Simulation summary

[r²SCAN] Ba3 Sn5 (#63): DOS(E_F) (with SOC) = 0.46 per eV per atom
[r²SCAN] Ba1 Ge1 Ni1 Sn2 (#107): DOS(E_F) (with SOC) = 0.34 per eV per atom
[r²SCAN] Al1 Pt6 Ta1 (#123): DOS(E_F) (with SOC) = 0.16 per eV per atom, E_coh (SOC) = 5.99 eV atom⁻¹
[r²SCAN] Hf3 Pd2 Zn3 (#189): DOS(E_F) (with SOC) = 0.72 per eV per atom
[r²SCAN] Fe1 Ir1 Pd1 Rh1 (#99): DOS(E_F) (with SOC) = 1.00 per eV per atom
[r²SCAN+U] AgCu2SnF8 (C2/m): DOS(E_F) (with SOC) = 0.51 per eV per atom
[r²SCAN] TaNb2Ru5 (Pbam): DOS(E_F) (with SOC) = 0.36 per eV per atom, E_coh (SOC) = 6.68 eV atom⁻¹
[r²SCAN] Ge1 La1 Pt2 Sb1 (#11): DOS(E_F) (with SOC) = 0.38 per eV per atom
[r²SCAN] Pd7GaAs2Te2 (I4/mmm): DOS(E_F) (with SOC) = 0.28 per eV per atom
[r²SCAN] Ga1 Ni8 Pt6 (#2): DOS(E_F) (with SOC) = 1.00 per eV per atom
[r²SCAN+rVV10] As1 Br1 Pt1 (#131): DOS(E_F) (with SOC) = 0.16 per eV per atom
[r²SCAN+rVV10] Bi4 S1 Y5 (#87): DOS(E_F) (with SOC) = 0.25 per eV per atom
[r²SCAN] Sc3PtN (Pm-3m): DOS(E_F) (with SOC) = 0.61 per eV per atom, E_coh (SOC) = 5.80 eV atom⁻¹
[r²SCAN] Pt3 Rh1 Sn2 (#26): DOS(E_F) (with SOC) = 0.33 per eV per atom
[r²SCAN] In1 Sn5 (#2): DOS(E_F) (with SOC) = 0.45 per eV per atom
[r²SCAN+rVV10] In1 La2 Te1 (#47): DOS(E_F) (with SOC) = 0.69 per eV per atom